Simulation summary

PET-OMAD-S (machine-learned potential) run on HfO2 [P42/nmc] finished: bulk modulus K = 182 GPa [observed: HfO2 (PbCl2 type, Pnma): bulk modulus = 340 GPa]
DFT-HSE06 run on LiCu2BiS4 [I-42m], +0.75% biaxial strain in the (001) plane finished: elastic strain energy = 0.378 meV per atom, average in-plane stress (σ_xx + σ_yy)/2 (tensile > 0) = 0.393 GPa
HSE12s+SOC run on ordered SrNiRuSi1.5Ge0.5 [C2], -0.75% equibiaxial strain in (001) finished: calculated E_g = 0.0 eV
DFT (LDA) run on NiAs-type SnCu, (10-10) plane strained biaxially by +2.4%, remaining dimensions unchanged finished: calculated E_g = 0.0 eV